DFT results

Q: What does r²SCAN give for tetragonal W5NbTa2 [No. 115]?
A: The theoretical band gap Eg is 0.00 eV.

Task: estimate the HSE result for hexagonal ReB2 [No. 194].
Answer: theoretical band gap Eg 0.00 eV

Q: What does HISS+SOC give for NiCuTe [F-43m] (-3% biaxial strain in the (001) plane)?
A: The theoretical band gap Eg is 0.00 eV.

Q: What does HISS give for cubic ScCl3 [No. 221]?
A: The theoretical band gap Eg is 4.78 eV.